First-principles data

- GeSi3O8 in Cmmm, +2.4% biaxial strain in the (001) plane: PBEsol maximum first-shell O–neighbour separation r_max 1.955 Å, lattice strain Δd/d0 of the (001) planes -1.196 %
- BaCaTi₂O₆ in Imm2: PBEsol maximum first-shell O–neighbour separation r_max 1.971 Å
- W₂MoO₉ in Cmmm, +2% biaxial strain in the (001) plane: PBEsol maximum first-shell O–neighbour separation r_max 1.937 Å, lattice strain Δd/d0 of the (001) planes -0.227 %
- wolframite-type scandium niobate, +1% biaxial strain in the (001) plane: r2SCAN maximum first-shell O–neighbour separation r_max 2.222 Å, lattice strain Δd/d0 of the (001) planes -0.848 %
- CaPbTi₂O₆ in Pmm2: PBEsol maximum first-shell O–neighbour separation r_max 2.002 Å
- LaScO3 in C2/m, at 9 GPa: PBE maximum first-shell O–neighbour separation r_max 2.566 Å, ΔV/V -6.785 %
- TaNb₂VO₁₀ in Amm2, -1% biaxial strain in the (100) plane: PBEsol maximum first-shell O–neighbour separation r_max 1.999 Å, lattice strain Δd/d0 of the (100) planes 0.080 %
- BaSrRu₂O₆ in Imm2, at 10 GPa: PBEsol maximum first-shell O–neighbour separation r_max 1.962 Å, ΔV/V -4.756 %
- monoclinic InGaO3 in C2/m, at 10 GPa: PBE maximum first-shell O–neighbour separation r_max 1.868 Å, ΔV/V -6.582 %
- PZT 50/50 in Pmm2, +1% biaxial strain in the (001) plane: r2SCAN maximum first-shell O–neighbour separation r_max 2.136 Å
- CdZn₂O₃ in Cm, +0.75% uniaxial strain along [100]: PBE maximum first-shell O–neighbour separation r_max 2.230 Å, mean lateral strain ε_lat -0.280 %
- NbOS in Cmmm, at 6 GPa: PBE maximum first-shell O–neighbour separation r_max 2.077 Å, ΔV/V -3.477 %
- beta-HfMo2O8 in C2/c, +1% biaxial strain in the (001) plane: PBEsol maximum first-shell O–neighbour separation r_max 2.388 Å, lattice strain Δd/d0 of the (001) planes -0.704 %
- SnSiO₄ in Cmmm, +0.8% biaxial strain in the (001) plane: PBEsol maximum first-shell O–neighbour separation r_max 2.298 Å, lattice strain Δd/d0 of the (001) planes -0.521 %
- MgZn₂O₃ in Cmc2₁, -2% biaxial strain in the (010) plane: PBE maximum first-shell O–neighbour separation r_max 2.006 Å, lattice strain Δd/d0 of the (010) planes 2.103 %
- vanadium dioxide in Pmc2₁: PBE (remark: not the ground state; doubtful: the cell's symmetry or starting geometry may have kept it from a lower structure) maximum first-shell O–neighbour separation r_max 2.001 Å